Computed values

At the DFT (r2SCAN) level, a Zn atom (bonded to 4 O; 3.93 Å from the defect) at interstitial H (charge -1; as a hydroxyl; nearest metals Zn at 2.6 Å, In at 2.6 Å, In at 2.7 Å, Ga at 3.0 Å and In at 3.4 Å) in InGaZnO₄ (amorphous, quench rate = 270 K/ps) (remark: not checked against measurements; a learned potential made the glass; metals trap two of the electrons, and in HSE06 such forms are almost never as stable as charge +1; without the cell's charged background, about 0.2 eV higher per unit of positive charge; with the core hole its sign may differ) shows an initial-state Zn 1s core-level binding energy shift relative to the Zn average in the defect-free film of -0.12 eV and a Zn 1s BE shift (initial state only, same atom, defective minus pristine) of -0.34 eV.